Simulation summary

compound & symmetry & system & functional & result \\
\hline
C3Se8 & P-1 & at 1 GPa & r2SCAN+D3(BJ) & first-shell C bond distance (max.) 1.862 Å; volume change -5.667 % \\
C5FeO5 & C2/c & pressure: 1.5 GPa & HSE06+D3 & first-shell C bond distance (max.) 1.146 Å; volume change -10.79 % \\
C4OS5 & Pc & pressure: 8 GPa & HSE06+D3 & first-shell C bond distance (max.) 1.713 Å; volume change -28.87 % \\
Mn5FeC2 & Pmn21 & at 4 GPa & r²SCAN & first-shell C bond distance (max.) 1.997 Å; volume change -1.127 % \\
C4H8N2O2Se & P-1 & at 1.5 GPa & HSE06+D3 & first-shell C bond distance (max.) 1.394 Å; volume change -8.865 % \\
monoclinic tetrathiafulvalene (C6H4S4) & - & pressure: 1 GPa & r2SCAN+D3(BJ) & first-shell C bond distance (max.) 1.350 Å; volume change -6.234 % \\
C3H6N8 & P-1 & -1% (001) biaxial strain & r2SCAN+D3(BJ) & first-shell C bond distance (max.) 1.386 Å; lattice strain perpendicular to the (001) planes 0.597 % \\
C5H4N2O2 & P21/m & pressure: 1 GPa & r2SCAN+D3(BJ) & first-shell C bond distance (max.) 1.500 Å \\
C13H16Ru & P212121 & pressure: 4 GPa & HSE06+D3 & first-shell C bond distance (max.) 1.484 Å; volume change -16.53 % \\
CFI3 & Pnma & pressure: 4.5 GPa & r2SCAN+D3(BJ) & first-shell C bond distance (max.) 1.358 Å; volume change -20.05 % \\
CO2 & Cmce & pressure: 1 GPa & r2SCAN+rVV10 & first-shell C bond distance (max.) 1.160 Å \\